Y$_{13}$Gd$_3$O$_{24}$ (P1), potassium at an interstitial site
functional: DFT (r2SCAN)
binding energy (BE) of one additional K atom: -4.04 eV
voltage for inserting one potassium atom: -4.04 V
partial atomic volume of a single added K atom: 16.2 Å3
net spin moment change of the simulation cell after inserting one potassium atom: -1 μ_B